First-principles data

perovskite-type NdRh₃B; DFT (r2SCAN); unscreened plasma energy of free electrons 3.75 eV; lowest plasmon 7.56 eV; sunlight absorbed by an opaque piece 49 %; daylight through a 10 nm film 17 %; mean interband ε2 from 800 to 2500 nm 14
Y₂PdPt (#26); DFT (r2SCAN); unscreened plasma energy of free electrons 3.68 eV; least unscreened plasma energy over polarisations 3.01 eV; lowest plasmon 11.39 eV; plasmonic quality −ε1/ε2 at 633 nm 0.07; sunlight absorbed by an opaque piece 44 %; daylight through a 10 nm film 34 %
NaCl-type gadolinium bismuthide; r2SCAN+rVV10; unscreened plasma energy of free electrons 1.85 eV; lowest plasmon 12.84 eV; sunlight absorbed by an opaque piece 58 %; daylight through a 10 nm film 34 %; mean interband ε2 from 800 to 2500 nm 11
Mg₂Pd₉Au (#123); DFT (r2SCAN); unscreened plasma energy of free electrons 4.84 eV; least unscreened plasma energy over polarisations 4.69 eV; plasmonic quality −ε1/ε2 at 633 nm 0.60; sunlight absorbed by an opaque piece 30 %; daylight through a 10 nm film 27 %; width of hyperbolic range 0.00 eV